DFT results

formula  symmetry  case  functional  remark  result  experiment
LiNa$_3$I$_4$ (10$\bar{1}$0) surface  R$\bar{3}$m  t$_{film}$ = 5.2 Å  PET-OMat-S (machine-learned potential)  -  surface energy 0.15 J/m²  -
Cu2Sb-type AlMnGe  P4/nmm  -  GGA-PBEsol  -  lattice constant a 3.848 Å; lattice constant c 5.829 Å  a = 3.914, c = 5.933 Å (Cu2Sb type)
Si-XII  -  substitutional Ga (site 1 of 2), 1-in-32 replacement  r²SCAN  -  lattice constant a 9.394 Å; lattice constant c 5.685 Å; mean distance from the doped site to its 4 nearest neighbours 2.437 Å; change in volume per atom 0.042 %  -
SnSb$_2$S$_2$Te$_2$  R$\bar{3}$m  -  GGA-PBEsol  -  volume 26.2 Å³ per atom  -
AlIn  R-3m  -  PW91  doubtful: the k-mesh, or the interpolation on it, may be too coarse  density of states within about 0.4 eV of the Fermi level 0.344 states/eV per atom  -
ZnGeAs$_2$  -  (110) thin film, ca. 8 Å thick  LDA  -  electron affinity 4.79 eV  -
In2GaAs3  I-4m2  neutral Ga vacancy, 30-atom cell, from the pure elements  rev-vdW-DF2  doubtful: it includes the strain energy of another functional's geometry  formation energy 2.58 eV  -
alpha-quartz SiO$_2$ (0001) surface  P3$_2$21  t$_{film}$ = 5.4 Å  GGA-PBEsol  -  ionization potential 8.26 eV  SiO2 (amorphous): ionisation energy = 9.4 eV
GaInSeTe  R3m  -  PBE+D3(BJ)  -  formation energy -0.39 eV per atom  -
thortveitite-type In2Ge2O7  C2/m  (110) surface, 5.3 Å film  PET-OMat-S+D3(BJ) (machine-learned potential)  -  surface energy 1.05 J/m²  -
Ti$_4$CaSrBa$_2$O$_{12}$  I4/mmm  -  rigid-ion Morse (force field)  -  shear modulus (Hill average) 88.42 GPa; Young's modulus (Hill average) 225.5 GPa; highest zone-centre vibration of the computed cell 736.1 cm⁻¹; Poisson's ratio (Hill average) 0.275; longitudinal speed of sound in a polycrystal 7.324 km/s; transverse speed of sound in a polycrystal 4.080 km/s  -
In2Al2As2SbP  Pm  -  HSE06@PBE  -  computed band gap 0.91 eV  -